Calculated properties

crystal  symmetry  functional  remark  highest polar LO phonon frequency [1/cm]
orthorhombic Dy2TiO5  -  DFT-r2SCAN  -  885
Ca4Zn3F14  P-62m  DFT-r2SCAN  has imaginary modes  544